{"compound": "Hg2 S1 Se3 Te2", "space_group": "Cm", "method": "DFT (LDA)", "remark": "doubtful: it includes the strain energy of another functional's geometry", "mixing enthalpy with respect to C2/m HgTeSe2 and C2/m HgTeS2 [meV atom⁻¹]": 4.803}